Calculated properties

Q: What does r2SCAN give for Li2IrZn (F-43m)?
A: The magnetic moment is 0.00 μB/atom.

Task: estimate the r²SCAN result for GeSi:Ga (50% Si, N_Ga = 10^20.22 cm⁻³, T_growth = 600 °C) (remark: an upper limit).
Answer: log10 of the compensating charge per cm³ 12

Q: What does r²SCAN give for Be-doped GaAs (10^18.16 cm⁻³) grown at 400 °C with an anion share of 0.55 (remark: an upper limit)?
A: The log10 of the compensating charge per cm³ is 12.

Q: What does HSE06 give for tetragonal YBi2HO4 (#123)?
A: The theoretical band gap is 2.65 eV.